First-principles data

Task: estimate the DFT-PBEsol result for B6P5As (space group Cm).
Answer: E_form -0.36 eV/atom

Task: estimate the mBEEF result for SrNa2O2 (space group P-3m1) (remark: doubtful: the cell isn't fully relaxed).
Answer: E_form -2.03 eV/atom

Q: What does PET-OMat-S (machine-learned potential) give for Ba2ZnBi2 (space group Cmc21)?
A: The E_form is -0.69 eV/atom.

Q: What does vdW-DF-cx give for Cu5Ni3 (space group P4mm) (remark: doubtful: it includes the strain energy of another functional's geometry)?
A: The E_form is 0.03 eV/atom.

Q: What does SOGGA give for SrNiPdSi (space group R3m)?
A: The E_form is -0.58 eV/atom.

Q: What does HSE06+D3(BJ) give for ordered AuAl0.5Ga0.5Se2 (space group I222) (remark: doubtful: it includes the strain energy of another functional's geometry)?
A: The E_form is -0.53 eV/atom.

Q: What does DFT-PBEsol give for HfAu2BaSe4 (space group I222)?
A: The E_form is -0.95 eV/atom.

Task: estimate the DFT (LDA) result for Cs3VO2S2 (space group Imm2) (remark: doubtful: it includes the strain energy of another functional's geometry).
Answer: E_form -1.83 eV/atom